DFT results

Crystal	Symmetry	Case	Functional	Remark	Result
Ni2Ga3	P-3m1	-	DFT (r2SCAN)	not checked against measurements	ρ₀λ product along a (constant mean free path approximation) 11.7 ×10⁻¹⁶ Ω m²; (ρ₀λ)_c, constant mean free path 18.5 ×10⁻¹⁶ Ω m²; product of bulk resistivity and electron mean free path, averaged over current directions, with constant mean free path 13.3 ×10⁻¹⁶ Ω m²
NaSi6	Cmcm	r2SCAN-relaxed structure, a < b < c	hybrid DFT (HSE06)	-	ρ₀λ product along a (constant mean free path approximation) 13.3 ×10⁻¹⁶ Ω m²; (ρ₀λ)_b, constant mean free path 61.3 ×10⁻¹⁶ Ω m²; (ρ₀λ)_c, constant mean free path 28.0 ×10⁻¹⁶ Ω m²; resistivity × mean free path (constant MFP, based on direction-averaged conductivity) 23.6 ×10⁻¹⁶ Ω m²
CaCu5-type SrPt5	-	structure optimized with r2SCAN	LAK	-	ρ₀λ product along a (constant mean free path approximation) 15.6 ×10⁻¹⁶ Ω m²; (ρ₀λ)_c, constant mean free path 9.46 ×10⁻¹⁶ Ω m²; resistivity × mean free path (constant MFP, based on direction-averaged conductivity) 12.8 ×10⁻¹⁶ Ω m²
LaNi4Si	Cmmm	r²SCAN meta-GGA geometry, axes labelled b, a, c from longest to shortest	hybrid DFT (HSE06)	-	ρ₀λ product along a (constant mean free path approximation) 19.5 ×10⁻¹⁶ Ω m²; (ρ₀λ)_b, constant mean free path 11.1 ×10⁻¹⁶ Ω m²; (ρ₀λ)_c, constant mean free path 12.5 ×10⁻¹⁶ Ω m²; resistivity × mean free path (constant MFP, based on direction-averaged conductivity) 13.6 ×10⁻¹⁶ Ω m²
MnP-type PdSn	-	geometry optimized at the r²SCAN level, axis convention b < a < c	r²SCAN + spin-orbit coupling	-	ρ₀λ product along a (constant mean free path approximation) 15.3 ×10⁻¹⁶ Ω m²; (ρ₀λ)_b, constant mean free path 15.8 ×10⁻¹⁶ Ω m²; (ρ₀λ)_c, constant mean free path 20.7 ×10⁻¹⁶ Ω m²; resistivity × mean free path (constant MFP, based on direction-averaged conductivity) 17.0 ×10⁻¹⁶ Ω m²
Ni2ScAl	Fm-3m	structure optimized with r2SCAN	DFT (PBEsol)	-	ρλ at constant λ 8.92 ×10⁻¹⁶ Ω m²
ZrNiSb	Pnma	geometry optimized at the r²SCAN level, axis convention b < a < c	hybrid DFT (HSE06)	-	ρ₀λ product along a (constant mean free path approximation) 16.2 ×10⁻¹⁶ Ω m²; (ρ₀λ)_b, constant mean free path 25.1 ×10⁻¹⁶ Ω m²; (ρ₀λ)_c, constant mean free path 30.4 ×10⁻¹⁶ Ω m²; resistivity × mean free path (constant MFP, based on direction-averaged conductivity) 22.3 ×10⁻¹⁶ Ω m²
ScOs3B4	Cmcm	r2SCAN structure, axes a < c < b	LAK	-	ρ₀λ product along a (constant mean free path approximation) 22.2 ×10⁻¹⁶ Ω m²; (ρ₀λ)_b, constant mean free path 388 ×10⁻¹⁶ Ω m²; (ρ₀λ)_c, constant mean free path 18.5 ×10⁻¹⁶ Ω m²; resistivity × mean free path (constant MFP, based on direction-averaged conductivity) 29.5 ×10⁻¹⁶ Ω m²
CaBe2Ge2-type YIr2Si2	-	structure optimized with r2SCAN	LAK	-	ρ₀λ product along a (constant mean free path approximation) 11.9 ×10⁻¹⁶ Ω m²; (ρ₀λ)_c, constant mean free path 45.6 ×10⁻¹⁶ Ω m²; resistivity × mean free path (constant MFP, based on direction-averaged conductivity) 15.8 ×10⁻¹⁶ Ω m²
Mo2CoB2	Immm	r2SCAN-relaxed structure, a < b < c	hybrid DFT (HSE06)	-	ρ₀λ product along a (constant mean free path approximation) 11.2 ×10⁻¹⁶ Ω m²; (ρ₀λ)_b, constant mean free path 7.47 ×10⁻¹⁶ Ω m²; (ρ₀λ)_c, constant mean free path 14.8 ×10⁻¹⁶ Ω m²; resistivity × mean free path (constant MFP, based on direction-averaged conductivity) 10.3 ×10⁻¹⁶ Ω m²
Li4Sr3Sb4	Immm	r2SCAN-relaxed structure, a < b < c	LAK	without dispersion, so weakly bound layers or chains may lie too far apart; its Fermi surface is small, so slight doping could change this greatly	ρ₀λ product along a (constant mean free path approximation) 286 ×10⁻¹⁶ Ω m²; (ρ₀λ)_b, constant mean free path 121 ×10⁻¹⁶ Ω m²; (ρ₀λ)_c, constant mean free path 1590 ×10⁻¹⁶ Ω m²; resistivity × mean free path (constant MFP, based on direction-averaged conductivity) 242 ×10⁻¹⁶ Ω m²
Nb2PdS6	C2/m	r2SCAN-relaxed structure, b < c < a	r²SCAN + spin-orbit coupling	without dispersion, so weakly bound layers or chains may lie too far apart; it has a gap, or nearly one, in some functional, so may be no metal	resistivity × mean free path (constant MFP, based on direction-averaged conductivity) 78.9 ×10⁻¹⁶ Ω m²
SrRh6As4	P-6m2	r2SCAN structure	r²SCAN + spin-orbit coupling	-	ρ₀λ product along a (constant mean free path approximation) 19.1 ×10⁻¹⁶ Ω m²; (ρ₀λ)_c, constant mean free path 19.8 ×10⁻¹⁶ Ω m²; resistivity × mean free path (constant MFP, based on direction-averaged conductivity) 19.3 ×10⁻¹⁶ Ω m²
LiSr2Ge3	Fddd	r2SCAN structure, axes a < b < c	r²SCAN + spin-orbit coupling	its Fermi surface is small, so slight doping could change this greatly	ρ₀λ product along a (constant mean free path approximation) 212 ×10⁻¹⁶ Ω m²; (ρ₀λ)_b, constant mean free path 113 ×10⁻¹⁶ Ω m²; (ρ₀λ)_c, constant mean free path 257 ×10⁻¹⁶ Ω m²; resistivity × mean free path (constant MFP, based on direction-averaged conductivity) 172 ×10⁻¹⁶ Ω m²
CuAu3	Pm-3m	-	RPBE	not checked against measurements	ρλ at constant λ 10.3 ×10⁻¹⁶ Ω m²
Ta3Al2C	P4132	structure optimized with r2SCAN	r²SCAN + spin-orbit coupling	-	ρλ at constant λ 38.1 ×10⁻¹⁶ Ω m²
YNi2Si2	I4/mmm	-	r²SCAN + spin-orbit coupling	not checked against measurements	ρ₀λ product along a (constant mean free path approximation) 11.7 ×10⁻¹⁶ Ω m²; (ρ₀λ)_c, constant mean free path 8.50 ×10⁻¹⁶ Ω m²; product of bulk resistivity and electron mean free path, averaged over current directions, with constant mean free path 10.4 ×10⁻¹⁶ Ω m²
Mg3TiNi2	Fd-3m	structure optimized with r2SCAN	hybrid DFT (HSE06)	-	ρλ at constant λ 23.0 ×10⁻¹⁶ Ω m²
Na2CdSn	P63/mmc	structure optimized with r2SCAN	r²SCAN + spin-orbit coupling	its Fermi surface is small, so slight doping could change this greatly	ρ₀λ product along a (constant mean free path approximation) 168 ×10⁻¹⁶ Ω m²; (ρ₀λ)_c, constant mean free path 721 ×10⁻¹⁶ Ω m²; resistivity × mean free path (constant MFP, based on direction-averaged conductivity) 226 ×10⁻¹⁶ Ω m²
ε-HfH2	-	structure optimized with r2SCAN	DFT (PBEsol)	-	ρ₀λ product along a (constant mean free path approximation) 18.8 ×10⁻¹⁶ Ω m²; (ρ₀λ)_c, constant mean free path 17.5 ×10⁻¹⁶ Ω m²; resistivity × mean free path (constant MFP, based on direction-averaged conductivity) 18.4 ×10⁻¹⁶ Ω m²
YPd	Cmcm	-	DFT (PBEsol)	not checked against measurements	ρ₀λ product along a (constant mean free path approximation) 11.9 ×10⁻¹⁶ Ω m²; (ρ₀λ)_b, constant mean free path 21.5 ×10⁻¹⁶ Ω m²; (ρ₀λ)_c, constant mean free path 8.67 ×10⁻¹⁶ Ω m²; product of bulk resistivity and electron mean free path, averaged over current directions, with constant mean free path 12.2 ×10⁻¹⁶ Ω m²
CaNi2Ge2	I4/mmm	r2SCAN structure	hybrid DFT (HSE06)	-	ρ₀λ product along a (constant mean free path approximation) 9.13 ×10⁻¹⁶ Ω m²; (ρ₀λ)_c, constant mean free path 11.0 ×10⁻¹⁶ Ω m²; resistivity × mean free path (constant MFP, based on direction-averaged conductivity) 9.67 ×10⁻¹⁶ Ω m²
Na2CdPb	F-43m	structure optimized with r2SCAN	hybrid DFT (HSE06)	-	ρλ at constant λ 60.5 ×10⁻¹⁶ Ω m²
A15 Nb3Rh	-	structure optimized with r2SCAN	hybrid DFT (HSE06)	-	ρλ at constant λ 15.6 ×10⁻¹⁶ Ω m²
LuGa3	Pm-3m	-	r²SCAN + spin-orbit coupling	not checked against measurements	ρλ at constant λ 9.16 ×10⁻¹⁶ Ω m²
Cu2Mo3Se4	P-1	r2SCAN-relaxed structure, a < b < c	DFT (PBEsol)	-	resistivity × mean free path (constant MFP, based on direction-averaged conductivity) 71.8 ×10⁻¹⁶ Ω m²
Mg2Ir5ZnB2	P4/mbm	structure optimized with r2SCAN	r²SCAN + spin-orbit coupling	-	ρ₀λ product along a (constant mean free path approximation) 29.8 ×10⁻¹⁶ Ω m²; (ρ₀λ)_c, constant mean free path 7.33 ×10⁻¹⁶ Ω m²; resistivity × mean free path (constant MFP, based on direction-averaged conductivity) 14.7 ×10⁻¹⁶ Ω m²
Zr3Cu4Ge2	P-62m	structure optimized with r2SCAN	r²SCAN + spin-orbit coupling	-	ρ₀λ product along a (constant mean free path approximation) 33.0 ×10⁻¹⁶ Ω m²; (ρ₀λ)_c, constant mean free path 34.2 ×10⁻¹⁶ Ω m²; resistivity × mean free path (constant MFP, based on direction-averaged conductivity) 33.4 ×10⁻¹⁶ Ω m²
SrSn	Cmcm	r²SCAN meta-GGA geometry, axes labelled b, a, c from longest to shortest	LAK	-	ρ₀λ product along a (constant mean free path approximation) 44.8 ×10⁻¹⁶ Ω m²; (ρ₀λ)_b, constant mean free path 84.5 ×10⁻¹⁶ Ω m²; (ρ₀λ)_c, constant mean free path 30.1 ×10⁻¹⁶ Ω m²; resistivity × mean free path (constant MFP, based on direction-averaged conductivity) 44.5 ×10⁻¹⁶ Ω m²
NaCl-type SnAs	-	structure optimized with r2SCAN	hybrid DFT (HSE06)	-	ρλ at constant λ 9.61 ×10⁻¹⁶ Ω m²
LuRh3B2	P6/mmm	-	DFT (PBEsol)	not checked against measurements	ρ₀λ product along a (constant mean free path approximation) 32.2 ×10⁻¹⁶ Ω m²; (ρ₀λ)_c, constant mean free path 5.60 ×10⁻¹⁶ Ω m²; product of bulk resistivity and electron mean free path, averaged over current directions, with constant mean free path 12.5 ×10⁻¹⁶ Ω m²
ZrCl	R-3m	structure optimized with r2SCAN	LAK	without dispersion, so weakly bound layers or chains may lie too far apart; the lattice has imaginary phonons at 295 K in one or more functionals	ρ₀λ product along a (constant mean free path approximation) 86.6 ×10⁻¹⁶ Ω m²; (ρ₀λ)_c, constant mean free path 3840 ×10⁻¹⁶ Ω m²; resistivity × mean free path (constant MFP, based on direction-averaged conductivity) 128 ×10⁻¹⁶ Ω m²